Calculated properties

[PBEsol] potassium pentafluoroaluminate (K2AlF5) (P4/mmm): lattice constant a = 5.898 Å, cell length c = 3.714 Å [measured: a = 5.97, c = 3.7 Å (K2AlF5-1, Cs2MnF5 type, approximate, rounded value)]
[PBE+D3(BJ)] In2GaSe4 (P3m1): lattice constant a = 4.078 Å, cell length c = 13.26 Å, density ρ = 5.351 g/cc, avg. NN distance rNN = 2.585 Å, average spacing between neighboring layers = 13.26 Å